Computed values

According to SCAN, WNbSe<sub>4</sub> in P-3m1 (on the lattice of NbWS4) (remark: doubtful) has a DOS within ~0.4 eV of E<sub>F</sub> of 0.379 states/eV per atom.

According to DFT (PBEsol), CrN in I4/mmm (+1.2% biaxial strain in the (100) plane) (remark: doubtful) has a DOS within ~0.4 eV of E<sub>F</sub> of 0.634 states/eV per atom.

According to DFT-LDA, Ni<sub>11</sub>Ge<sub>2</sub>Te<sub>4</sub> in P4mm (+2% biaxial strain in the (001) plane) has a DOS within ~0.4 eV of E<sub>F</sub> of 0.770 states/eV per atom.

According to r2SCAN meta-GGA, In<sub>2</sub>Cu<sub>3</sub>Li in P6<sub>3</sub>/mmc has a DOS within ~0.4 eV of E<sub>F</sub> of 0.356 states/eV per atom.

According to GFN1-xTB (tight binding), stage-2 lithiated graphite (LiC<sub>12</sub>) has a DOS within ~0.4 eV of E<sub>F</sub> of 0.111 states/eV per atom.

At the DFT (PBEsol) level, LiInO in P4/mmm shows a DOS within ~0.4 eV of E<sub>F</sub> of 0.166 states/eV per atom.

At the BLYP level, CrMo<sub>7</sub>N<sub>8</sub> in P3m1 (+1.2% biaxial strain in the (0001) plane) (remark: doubtful: the average over energy may be far from the value at the Fermi level itself, and can even change the other way) shows a DOS within ~0.4 eV of E<sub>F</sub> of 0.456 states/eV per atom.

At the WC level, Co<sub>4</sub>NbTi in R-3m shows a DOS within ~0.4 eV of E<sub>F</sub> of 1.424 states/eV per atom.

According to DFT (PBEsol), CoMgTi4O8 in F-43m (remark: doubtful) has a DOS within ~0.4 eV of E<sub>F</sub> of 0.632 states/eV per atom and a maximum site-projected spin moment of 1.955 Bohr magnetons.

At the vdW-DF-C09 level, AlGa<sub>2</sub>B<sub>3</sub>P<sub>6</sub> in P3m1 shows a DOS within ~0.4 eV of E<sub>F</sub> of 0.270 states/eV per atom.

At the r2SCAN meta-GGA level, Ti6AgAu in P4/mmm (P4/mmm order with 33% unlike pairs) shows a DOS within ~0.4 eV of E<sub>F</sub> of 1.395 states/eV per atom and an energy difference ΔE with respect to the Fm-3m ordered configuration of 16.33 meV per atom.

According to revPBE, CoFeSi<sub>4</sub> in Fd-3m has a DOS within ~0.4 eV of E<sub>F</sub> of 0.573 states/eV per atom.

At the PBE+D3(BJ) level, ReMoW<sub>2</sub>S<sub>8</sub> in P3m1 (+2.4% uniaxial strain along [11-20]) shows a DOS within ~0.4 eV of E<sub>F</sub> of 0.256 states/eV per atom, a strain-induced change in total energy of 5.124 meV per atom and a uniaxial tensile stress (negative in compression) of 3.712 GPa.

At the DFT (PBE) level, GeSi14C in P3m1 (+0.8% uniaxial strain along [11-20]) shows a DOS within ~0.4 eV of E<sub>F</sub> of 0.067 states/eV per atom.

At the r2SCAN+SOC level, face-centered cubic Sn shows a DOS within ~0.4 eV of E<sub>F</sub> of 0.511 states/eV per atom.

At the DFT (PBEsol) level, LiFeS2 in C2/m (remark: doubtful) shows a DOS within ~0.4 eV of E<sub>F</sub> of 0.725 states/eV per atom.

According to PBE+D3(BJ), WReS2Se2 in Pm (+1.5% biaxial strain in the (001) plane) has a DOS within ~0.4 eV of E<sub>F</sub> of 0.411 states/eV per atom, a strain-induced change in total energy of 3.818 meV per atom and a mean in-plane stress σ<sub>∥</sub> (positive = tensile) of 2.184 GPa.

According to DFT (PBEsol), PdNiMn<sub>2</sub> in P4/mmm has a DOS within ~0.4 eV of E<sub>F</sub> of 0.627 states/eV per atom and a maximum site-projected spin moment of 3.898 Bohr magnetons.

According to r2SCAN meta-GGA, Pt5Se4 in P21/c (-4.5% biaxial strain in the (001) plane) has a DOS within ~0.4 eV of E<sub>F</sub> of 0.277 states/eV per atom, a strain-induced change in total energy of 64.99 meV per atom and a mean in-plane stress σ<sub>∥</sub> (positive = tensile) of -13.09 GPa.

At the r2SCAN+D4 level, Bi<sub>2</sub>Se in P-3m1 (+3% biaxial strain in the (10-10) plane) (remark: doubtful) shows a DOS within ~0.4 eV of E<sub>F</sub> of 0.433 states/eV per atom.

According to PBE+D3(BJ), Mo<sub>2</sub>WTaSe<sub>8</sub> in P-6m2 (-1% biaxial strain in the (11-20) plane) has a DOS within ~0.4 eV of E<sub>F</sub> of 0.204 states/eV per atom, a strain-induced change in total energy of 1.786 meV per atom and a mean in-plane stress σ<sub>∥</sub> (positive = tensile) of -1.325 GPa.

At the vdW-DF2 level, Hf5N5O2 in C2/m (-1.5% uniaxial strain along [010], other dimensions held) shows a DOS within ~0.4 eV of E<sub>F</sub> of 0.114 states/eV per atom, a strain-induced change in total energy of 4.467 meV per atom and a uniaxial tensile stress (negative in compression) of -7.552 GPa.

At the DFT-LDA level, MoTaV<sub>2</sub>O<sub>8</sub> in Cmmm shows a DOS within ~0.4 eV of E<sub>F</sub> of 0.624 states/eV per atom, a spin polarization around the Fermi energy of 43.36 % and a maximum site-projected spin moment of 1.265 Bohr magnetons.

At the r2SCAN meta-GGA level, Sn<sub>2</sub>Cu<sub>12</sub>SiGe in Fmm2 shows a DOS within ~0.4 eV of E<sub>F</sub> of 0.248 states/eV per atom.

At the DFT (PBEsol) level, Mo<sub>3</sub>C<sub>2</sub>Si in P6<sub>3</sub>/mmc shows a DOS within ~0.4 eV of E<sub>F</sub> of 0.669 states/eV per atom, an isotropic shear modulus μ (Hill approximation) of 123.4 GPa, a Young's modulus (Voigt–Reuss–Hill average) of 320.8 GPa, a c<sub>11</sub> of 400.2 GPa, a c<sub>12</sub> of 190.1 GPa and a c<sub>13</sub> of 206.0 GPa.

At the r2SCAN+rVV10 level, GaAuTe<sub>2</sub> in P-6m2 shows a DOS within ~0.4 eV of E<sub>F</sub> of 0.462 states/eV per atom.

According to GFN1-xTB (tight binding), HfZrTi2Se8 in Pmm2 (+2% biaxial strain in the (001) plane, other dimensions held) (remark: doubtful: the average over energy may be far from the value at the Fermi level itself, and can even change the other way) has a DOS within ~0.4 eV of E<sub>F</sub> of 0.965 states/eV per atom.

According to DFT (PBE), Fe<sub>3</sub>MoLi<sub>4</sub>P<sub>4</sub> in Amm2 (-1% biaxial strain in the (100) plane) has a DOS within ~0.4 eV of E<sub>F</sub> of 0.494 states/eV per atom, a spin polarization around the Fermi energy of -30.41 %, a maximum site-projected spin moment of 1.381 Bohr magnetons, a strain-induced change in total energy of 1.294 meV per atom and a mean in-plane stress σ<sub>∥</sub> (positive = tensile) of -1.431 GPa.

According to r2SCAN meta-GGA, NbVO<sub>4</sub> in Pc (-0.8% biaxial strain in the (001) plane) has a DOS within ~0.4 eV of E<sub>F</sub> of 0.252 states/eV per atom, a spin polarization around the Fermi energy of 89.21 % and a maximum site-projected spin moment of 1.724 Bohr magnetons.

At the DFT-LDA level, Cu6TeSe5 in P3m1 shows a DOS within ~0.4 eV of E<sub>F</sub> of 0.352 states/eV per atom.

At the DFT (PBE) level, HgBa2Ca2Cu3O8 in P4/mmm (-0.5% biaxial strain in the (001) plane) (remark: doubtful: the average over energy may be far from the value at the Fermi level itself, and can even change the other way) shows a DOS within ~0.4 eV of E<sub>F</sub> of 0.147 states/eV per atom.

According to DFT (PBEsol), PtTi<sub>6</sub>ZrSi<sub>8</sub> in Pm (+2.25% uniaxial strain along [001], other dimensions held) has a DOS within ~0.4 eV of E<sub>F</sub> of 0.526 states/eV per atom, a strain-induced change in total energy of 3.975 meV per atom and a uniaxial tensile stress (negative in compression) of 3.893 GPa.